At the BEEF-vdW level, SrPt3O6 (Cmmm, No. 65) shows a density of states within about 0.2 eV of the Fermi level of 0.142 states/eV per atom.